Computed values

Q: What does r2SCAN+rVV10 give for C$_{23}$H$_{22}$BrN$_{3}$O$_{3}$ (#1)?
A: The average QTAIM charge of C is 0.20 e, the average QTAIM charge of H is 0.08 e, the average QTAIM charge of O is -1.20 e, the average QTAIM charge of N is -0.91 e and the average QTAIM charge of Br is -0.10 e.

Task: estimate the r2SCAN meta-GGA result for NaSr3SbO6 (R-3c).
Answer: number of electrons in occupied 5s states per Sb atom 0.7, occupied Sb 5s band center relative to the valence band maximum -6.97 eV, number of electrons in occupied 5p states per Sb atom 1.1, occupied Sb 5p band center relative to the valence band maximum -3.70 eV, number of electrons in occupied 2p states per O atom 5.2 and occupied O 2p band center relative to the valence band maximum -1.45 eV

Task: estimate the r2SCAN+U+rVV10 result for Tl2AgMnBr6 (C2/m, No. 12).
Answer: zz component of the Tl electric-field-gradient tensor in its principal axis system -3.93 ×10²¹ V/m², (V$_{xx}$ − V$_{yy}$)/V$_{zz}$ at the Tl site 0.19, zz component of the Ag electric-field-gradient tensor in its principal axis system -0.59 ×10²¹ V/m² and (V$_{xx}$ − V$_{yy}$)/V$_{zz}$ at the Ag site 0.08

Q: What does r2SCAN meta-GGA give for Sr$_{2}$Ag$_{3}$InAl$_{4}$ (#115)?
A: The number of electrons in occupied 4d states per Ag atom is 9.8, the normalized first moment of the occupied Ag 4d projected density of states about E$_{F}$ is -5.43 eV, the number of electrons in occupied 5s states per In atom is 1.1, the normalized first moment of the occupied In 5s projected density of states about E$_{F}$ is -6.16 eV, the number of electrons in occupied 5p states per In atom is 2.5 and the normalized first moment of the occupied In 5p projected density of states about E$_{F}$ is -3.01 eV.

Task: estimate the r2SCAN meta-GGA result for Cs$_{2}$PaNp$_{3}$O$_{12}$ (#2).
Answer: electron effective mass m* 5.50 mₑ

Q: What does r2SCAN meta-GGA give for Pd6SnBi2 (I4mm)?
A: The elastic stiffness constant C$_{11}$ is 139 GPa, the elastic stiffness constant C$_{12}$ is 97.1 GPa, the elastic stiffness constant C$_{13}$ is 84.2 GPa, the elastic stiffness constant C$_{33}$ is 123 GPa, the elastic stiffness constant C$_{44}$ is 28.9 GPa and the elastic stiffness constant C$_{66}$ is 54.2 GPa.

Q: What does r2SCAN meta-GGA give for RhPt2B (Pmmn)?
A: The Rh 4d PDOS at E$_{F}$ (states/eV/Rh atom) is 1.06, the Pt 5d PDOS at E$_{F}$ (states/eV/Pt atom) is 0.55 and the B 2p PDOS at E$_{F}$ (states/eV/B atom) is 0.10.

Q: What does r2SCAN+U+rVV10 give for Cs$_{2}$KMnCl$_{6}$ (#139)?
A: The theoretical direct gap E$_{g}$^dir is 0.57 eV.

Task: estimate the r2SCAN+U+rVV10 result for Rb$_{3}$Mo$_{2}$Br$_{9}$ (#194).
Answer: effective hole mass parallel to the ab plane 3.4 mₑ

Q: What does r2SCAN meta-GGA give for Ca$_{3}$MnN$_{3}$ (#176)?
A: The largest sphere-integrated spin magnetic moment is 1.56 μB.

Task: estimate the r2SCAN+rVV10 result for Sr$_{3}$As$_{2}$O (#55).
Answer: zz component of the O electric-field-gradient tensor in its principal axis system -3.63 ×10²¹ V/m², (V$_{xx}$ − V$_{yy}$)/V$_{zz}$ at the O site 0.16, O quadrupolar coupling magnitude 2.25 MHz and highest pure quadrupole resonance frequency of oxygen 0.671 MHz

Q: What does r2SCAN+rVV10 give for K$_{2}$Zn$_{3}$Cl$_{8}$ (#12)?
A: The distance between the nearest zinc and chlorine atoms is 2.22 angstrom and the distance between the nearest potassium and chlorine atoms is 3.08 angstrom.

Task: estimate the HSE06 hybrid DFT result for C12H13F3N2O5 (P1).
Answer: theoretical bandgap 3.2 eV

Task: estimate the r2SCAN+rVV10 result for RbTlSe2 (I4/mcm).
Answer: energy separation between the two highest valence bands 0.00 eV

Q: What does HSE06 hybrid DFT give for Tl3Cu2F7 (I4/mmm)?
A: The theoretical bandgap is 2.8 eV.

Q: What does r2SCAN meta-GGA give for CrMn$_{2}$SbN (#123)?
A: The R(450 nm) is 49 %, the R(550 nm) is 54 %, the R(633 nm) is 52 % and the R(650 nm) is 51 %.

Q: What does r2SCAN meta-GGA give for MgZrInAl (#47)?
A: The zz component of the Al electric-field-gradient tensor in its principal axis system is 2.68 ×10²¹ V/m², the (V$_{xx}$ − V$_{yy}$)/V$_{zz}$ at the Al site is 0.72, the Al quadrupolar coupling magnitude is 9.51 MHz and the highest pure quadrupole resonance frequency of aluminum is 2.63 MHz.

Task: estimate the r2SCAN meta-GGA result for Hf$_{6}$NiRh$_{5}$ (#71).
Answer: average QTAIM charge of Hf 1.58 e, average QTAIM charge of Ni -1.29 e and average QTAIM charge of Rh -1.64 e

Q: What does r2SCAN+rVV10 give for Y$_{6}$CuSb$_{2}$ (#189)?
A: The saturation magnetization is 0.25 T and the degree of spin polarisation at the Fermi energy is 32 %.

Task: estimate the r2SCAN meta-GGA result for Sc$_{4}$P$_{3}$ (#220).
Answer: R(450 nm) 38 %, R(550 nm) 38 %, R(633 nm) 37 % and R(650 nm) 37 %

Task: estimate the r2SCAN meta-GGA result for Ni2IrCu2Zn2 (C2/m).
Answer: average volume per atom 12 Å3/atom

Q: What does r2SCAN meta-GGA give for CaRh$_{2}$In$_{5}$ (#71)?
A: The ħω_p (intraband, unscreened) is 4.31 eV, the smallest eigenvalue of the unscreened plasma frequency tensor is 3.77 eV, the lowest plasmon excitation energy is 12.19 eV, the −ε$_{1}$/ε$_{2}$ at 633 nm is 0.40, the percentage of solar radiation absorbed by an opaque slab is 38 % and the daylight transmittance of a 10 nm film is 29 %.

Task: estimate the r2SCAN meta-GGA result for Li2ZrF6 (P21/c).
Answer: bulk elastic modulus 66 GPa

Q: What does r2SCAN+rVV10 give for La$_{3}$CoBi (#65)?
A: The distance between the nearest lanthanum and cobalt atoms is 2.48 angstrom and the distance between the nearest lanthanum and bismuth atoms is 3.52 angstrom.

Q: What does HSE06 hybrid DFT give for C12H8CuN2O4 (C2/c)?
A: The theoretical bandgap is 4.0 eV.

Task: estimate the r2SCAN+U result for YBiCr$_{2}$O$_{8}$ (#22).
Answer: bulk elastic modulus 127 GPa

Q: What does r2SCAN+U+rVV10 shifted to the HSE06 gap give for K$_{3}$V$_{2}$Cl$_{7}$ (#139)?
A: The n(0) is 1.70, the electronic dielectric constant is 2.87, the optical constant n at 589 nm is 1.72, the zero-frequency electronic birefringence Δn(0) is 0.002, the birefringence at a wavelength of 589 nm is 0.003 and the Abbe number (ν$_{d}$) is 42.

Task: estimate the r2SCAN meta-GGA result for Ba$_{3}$Ge$_{2}$B$_{6}$O$_{16}$ (#2).
Answer: mean Ba Bader volume 23.4 Å3, mean Ge Bader volume 7.7 Å3, mean B Bader volume 1.3 Å3 and mean O Bader volume 14.2 Å3

Q: What does r2SCAN meta-GGA give for sodium tetrachloroberyllate (#62)?
A: The ΔE$_{f}$ is -1.9 eV/atom.
Experimentally, Na2BeCl4 (phase not stated) has a formation enthalpy of -1324.2 kJ/mol (298 K).

Task: estimate the r2SCAN meta-GGA result for AuP$_{2}$ (#65).
Answer: Au 5d PDOS at E$_{F}$ (states/eV/Au atom) 0.22 and P 3p PDOS at E$_{F}$ (states/eV/P atom) 0.31

Task: estimate the r2SCAN meta-GGA result for Mg$_{3}$Au$_{7}$ (#12).
Answer: average QTAIM charge of Mg 1.64 e and average QTAIM charge of Au -0.70 e

Q: What does r2SCAN meta-GGA give for CuZnAs$_{2}$O$_{7}$ (#14)?
A: The hull distance is 14 meV/atom, the cohesive energy per atom is 4.11 eV/atom and the density ρ is 4.89 g/cm3.